* Ni5CoSc6 (#65): r²SCAN calculated band gap Eg 0.00 eV
* V2La2N3 (#12): HSE06 calculated band gap Eg 0.00 eV
* UAc2Tl2S6 (#12): HSE06 calculated band gap Eg 2.62 eV
* C6H4N2Se (#14): HSE06 calculated band gap Eg 4.28 eV
* Tl2Mn3Br8 (C2/m): HSE06 calculated band gap Eg 4.29 eV
* FeSr2SbO6 (#225): HSE06 calculated band gap Eg 3.46 eV
* LiCuNp2O2Se2 (P-4m2): r²SCAN calculated band gap Eg 1.04 eV
* SrCoO3 (strontium cobaltite) (#33): HSE06 calculated band gap Eg 2.91 eV
* Zn3Au12Cr (#123): HSE06 calculated band gap Eg 0.00 eV
* AlAgBa2 (#11): r²SCAN calculated band gap Eg 0.00 eV
* YLaCa2Se4 (#10): HSE06 calculated band gap Eg 0.00 eV
* CmSbS (P4/nmm): HSE06 calculated band gap Eg 0.00 eV